{"compound": "O-vacancy defect in a-In-Ga-Zn-O of metal composition In:Ga:Zn = 3:2:1 (atomic)", "system": "realization no. 4 of the 174-atom cell, electron chemical potential at the CBM, atomic reference ½O2", "method": "HSE06 (relaxed in HSE06)", "remark": "a learned potential made the glass; not checked against measurements; corrected for the glass's own relaxation; a lower path may be missing", "combined formation (lowest) and long-range migration energy, E_f + Eb, in the +2 charge state [eV]": 3.36}